Simulation summary

At the optB88-vdW//rev-vdW-DF2 level, the SiIN(CH3)2 adsorbate on the Si termination of HfSi(210) (axis convention b < c < a) (remark: the same calculation in rev-vdW-DF2 missed its lab check; some starts fell apart, so it may be short-lived) shows a formation energy (against CH4(g), NH3(g), SiH4(g), HI(g) and H2(g)) of -1.09 eV.
At the rev-vdW-DF2 level, CH2NCH2 adsorbed on the Si-terminated NiSi2(111) surface (remark: this method missed its lab check) shows a formation energy (against CH4(g), NH3(g) and H2(g)) of 2.21 eV.
At the HSE06 level, H_O (one H on an O site) in amorphous InGaZnO4 (averaged over 3 sites coordinated by 1 Ga and 2 Zn, EF at the CBM, referenced to ½O2 and ½H2) (remark: a learned potential made the glass; not checked against measurements; some of its traps are shallow in r2SCAN, and may ionise in a larger cell) shows a formation energy (charge -1) of 4.45 eV.
According to r2SCAN, an interstitial O2 molecule in amorphous In-Ga-Zn oxide (In:Ga:Zn = 2:3:1) (at a site beside a void where it rests at charge 0 as a triplet O2 molecule, with O bonded to In at 2.53 Å, and O bonded to no metal, Fermi level at the conduction band minimum, against O2 gas) (remark: a learned potential made the glass; not checked against measurements, and a related check on crystals missed; without dispersion; one site in one model) has a formation energy (charge 0) of 0.59 eV, a formation energy (charge -1) of -0.08 eV and a formation energy (charge -2) of -0.58 eV.
At the r²SCAN+rVV10//rev-vdW-DF2 level, MoO2(CH3)Cl on the (110) surface of molybdenum (remark: the same calculation in rev-vdW-DF2 missed its lab check) shows a formation energy (against Mo(s), CH4(g), HCl(g), H2O(g) and H2(g)) of -3.90 eV.
According to DD-PBE0, fluorine interstitial defect in amorphous In-Ga-Zn oxide of metal composition In:Ga:Zn = 4:2:3 (site occupied as fluoride at defect charge -1, In cations 2.25, 2.31 and 2.47 Å from F, electron chemical potential at the CBM, ½F2 reference state) (remark: a learned potential made the glass; not checked against measurements; one site in one model) has a formation energy (charge -1) of -3.54 eV.
At the RPBE//rev-vdW-DF2 level, cyclo[CH(SiH)CHCHCHCH] adsorbed on Si-terminated C54-TiSi2(111) (remark: the same calculation in rev-vdW-DF2 missed its lab check) shows a formation energy (against SiH4(g), CH4(g) and H2(g)) of 6.76 eV.
According to r2SCAN, F_i in a-In-Ga-O (In:Ga = 2:1) (site occupied as fluoride at defect charge -1, In cations 2.21, 2.22 and 2.65 Å from F, electron chemical potential at the CBM, ½F2 reference state) (remark: a learned potential made the glass; not checked against measurements; one site in one model; includes a lasting rearrangement of the glass) has a formation energy (charge -1) of -3.18 eV.
At the RPBE//rev-vdW-DF2 level, CH3CH2CHC adsorbed on CsCl-type RuSi(110) with Ru/Si termination (remark: the same calculation in rev-vdW-DF2 missed its lab check) shows a formation energy (against CH4(g) and H2(g)) of 4.56 eV.
According to r2SCAN, a single Cl-for-O substitution in an amorphous oxide with cation composition In:Ga:Zn = 3:1:1 (average over sites, Fermi energy at the conduction band bottom, with respect to ½Cl2 and ½O2) (remark: a learned potential made the glass; not checked against measurements; some sites trap no further electrons) has a formation energy (charge +1) of 1.22 eV.
At the rev-vdW-DF2 level, CCHCH2CCCH2CHC on the (211) surface of rhodium (remark: this method missed its lab check) shows a formation energy (against CH4(g) and H2(g)) of 7.17 eV.
According to HSE06, interstitial O in amorphous In-Ga oxide (In:Ga = 1:1) (at a site where it rests at charge 0 as a peroxide ion, with O bonded to Ga at 1.96 Å, Ga at 2.01 Å, and O bonded to Ga at 1.89 Å, Fermi level at the conduction band minimum, against ½O2) (remark: a learned potential made the glass; not checked against measurements, and a related check on crystals missed; one site in one model) has a formation energy (charge 0) of 1.12 eV and a formation energy (charge -2) of -0.72 eV.